DFT results

| Compound | Space group | Case | measured | Method | Remark | Result |
|---|---|---|---|---|---|---|
| trigonal S1 Se9 | No. 152 | - | - | r2SCAN+rVV10 | - | heat of formation 0.01 eV/atom |
| wurtzite AlP | - | - | AlP (zincblende, F-43m): smallest direct gap 3.62 eV (300 K, excitonic gap, photoluminescence), density 2.38 g/cm³ | HSE | - | calculated smallest valence-to-conduction band separation at the same k-point 3.21 eV; crystal density 2.34 g cm⁻³; energy relative to competing phases -563 meV/atom |
| hexagonal Co1 Ge1 Lu1 | No. 189 | double counting: fixed, bands: r2scan, kelvin: 600 | - | r2SCAN+DMFT at 600 K with a fixed double counting | with mostly assumed scattering | electronic contribution to the thermal conductivity of the paramagnetic phase at 600 K (DMFT) 13.2 W/(m K) |
| hexagonal O8 W3 Zn2 | No. 186 | - | - | r²SCAN | - | modulus of elasticity in shear 76 GPa; elastic modulus 201 GPa |
| trigonal Cu1 Li1 Mn5 Te8 | No. 156 | wavelength: 633, thickness: 10 | - | r2SCAN, for the best-conducting or the mean polarisation | above a zero of ε1 at 1.58 eV that is too damped to count | lowest plasmon excitation energy (polarization-averaged or polarized along the best-conducting direction) 16.14 eV |
| tetragonal As1 Hg1 P1 | No. 92 | - | - | HSE | - | heat of formation 0.01 eV/atom |
| HgBeTe2 | I-42d | (102) surface | - | r²SCAN | - | ionization potential 5.36 eV |
| trigonal K3 O14 V5 | No. 157 | - | - | r²SCAN | - | compression modulus 44 GPa |
| Sm3Ni2B2N3 | I4/mmm | - | - | r²SCAN | - | r2SCAN resistivity of a square wire of width 8 nm at 300 K 44.6 micro-ohm cm |
| Sn3SbTe2 | P-3m1 | - | - | r2SCAN+rVV10 | - | plasma energy along the a direction 4.86 eV; plasma frequency along the b axis 4.86 eV; c-axis plasma frequency 4.84 eV; ω_p (maximum over directions) 4.86 eV |
| tetragonal Ca2 In13 Sb1 | No. 123 | - | - | r2SCAN+rVV10 | - | crystal density 6.80 g cm⁻³; E_coh 2.81 eV/atom; electronic DOS g(E_F) 0.44 per eV per atom |
| tetragonal Nb2 S1 | No. 123 | - | - | rev-vdW-DF2 | - | heat of formation -0.69 eV/atom |
| (010) orthorhombic Li1 Pt1 Sc1 surface | No. 63 | - | - | r2SCAN+rVV10 | - | WF 2.89 eV |
| orthorhombic Ga1 Li1 O2 | No. 19 | - | - | r²SCAN | - | net magnetic moment μ 0.00 μ_B/atom |
| monoclinic As2 Ge1 Si1 | No. 8 | - | - | r²SCAN | - | calculated VBM–CBM gap 1.12 eV |
| trigonal K1 La3 Se6 Tl2 | No. 164 | - | - | r²SCAN | - | crystal density 5.71 g cm⁻³; energy relative to competing phases 0 meV/atom; E_coh 4.48 eV/atom |